| formula | theory | result |
|---|---|---|
| B hopping along Si⁰-Si²⁺-O at a Si(001)/SiO2 interface, model A (entry 20: Si-Si 2.36 Å, Si-O-Si 139°) | HSE06 | formation energy relative to the atom in crystalline Si 2.23 eV |
| expulsion of C2F4 from F3Si–CF2CF3 | CCSD(T) (Psi4, jul-cc-pV(D+d)Z) | barrier 1.952 eV |
| Ru (10-14) GB with O_i (site 1) + C_Ru (loose site) + S_Ru (tight site) | LDA (SIESTA, on a learned potential's structure, basis: double-ζ polarised, mesh ang: 28, reach ang: 12, transmission mesh ang: 130) | specific resistance 0.897 fΩ m² |
| sample 3 of the contact of amorphous Ni0.50(Si,Ge)0.50 on Si0.5Ge0.5 with Ge replaced by Sb at plane 3, site 2 (3 Ge and 1 Si neighbours) | r2SCAN | volume added by the dopant 5.91 Å³; energy left once the dopant is taken out 0.00052 eV; volume change left once the dopant is taken out, in size 0.057 Å³ |
| Mo Σ9(114) GB with interstitial O at site 2 | r2SCAN (VASP, on a learned potential's structure, cutoff ev: 450, mesh ang: 32, semicore: True) | segregation energy per defect -1.81 eV |
| oxygen on a monolayer of Tc on Mo on Tc(0001) at +7.5% strain | the mean of r2SCAN and BEEF-vdW | O adsorption energy at 1/4 ML -4.04 eV; upright O vibration at 1/4 ML 440 cm⁻¹; energy of swapping the top two layers under oxygen -0.21 eV/atom |
| Σ3(111) Ir bicrystal with B inserted at grain-boundary interstitial site 1 (2× supercell) | r2SCAN | excess volume 0.630 Å; specific resistance 0.45 fΩ m² |
| substitutional Ga on Si site 1 (1 Ge and 3 Si neighbors) in layer 1 of the a-Ti0.33(Si,Ge)0.67/Si0.5Ge0.5 interface (sample 3) | a tunnelling model on HSE06 + spin-orbit coupling | log10 of the contact resistivity in Ω cm² -9.11 |
| Σ5(210) CSL boundary in Ir decorated with P at interstice no. 1 | r2SCAN (VASP, on a learned potential's structure, cutoff ev: 450, mesh ang: 32) | segregation energy per defect -2.55 eV |
| expulsion of SiF2 from F3Si–SiF3 | CCSD(T) at the basis limit | barrier 2.087 eV; reaction energy 1.121 eV |
| Σ13(510) grain boundary in Mo with a vacancy at the tight site | r2SCAN (VASP, on a learned potential's structure, cutoff ev: 450, mesh ang: 45, semicore: True) | segregation energy per defect -2.96 eV; boundary energy 2.02 J/m² |
| O/Ti(0001) after exposure to 123 L of O2 at 400 K | kinetic Monte Carlo on r2SCAN (VASP) | oxygen coverage 0.84 ML |